DFT results

- Ta$_{2}$N in P$\bar{3}$1m, no. 162, He$_{i}$ diffusion, highest value over in-plane directions of (001), 1 bar of He, hypothetical dilute solution without any compound forming: PBEsol + harmonic transition-state theory on rescaled r2SCAN geometries and vibrations (remark: not checked against measurements; reaching this path from the most stable site may cost more) log10 permeability in atoms/(m·s) at 100 °C -50.2, log10 permeability in atoms/(m·s) at 400 °C -20.8, log10 permeability in atoms/(m·s) at 800 °C -7.1
- Pt in Fm-3m, He migration by the interstitial mechanism, under 1 bar of He, as if the solution stayed dilute and no compound formed: r2SCAN + harmonic transition-state theory (remark: not checked against measurements; run without spin, though r2SCAN would give the crystal moments; in at least one functional the barrier is too small to resolve; rough, as the barrier is comparable to kT) log10 permeability in atoms/(m·s) at 100 °C -51.9, log10 permeability in atoms/(m·s) at 400 °C -21.4, log10 permeability in atoms/(m·s) at 800 °C -7.3
- TiSi$_{2}$ in Fddd, no. 70, Ar$_{i}$ diffusion, at rest Ar takes a site of Si and pushes that atom out, with a the shortest axis and c the longest, in the fastest direction, along [001], under 1 bar of Ar, as if the solution stayed dilute and no compound formed: r2SCAN + harmonic transition-state theory (remark: not checked against measurements; the small cell strains the interstitial, raising its energy; the small cell strains the saddle, raising its energy; one saddle of the network is mostly a move of host atoms, with an assumed prefactor; an unconverged hop may be higher; a lower path may have been missed) log10 permeability in atoms/(m·s) at 100 °C -113.3, log10 permeability in atoms/(m·s) at 400 °C -56.2, log10 permeability in atoms/(m·s) at 800 °C -29.8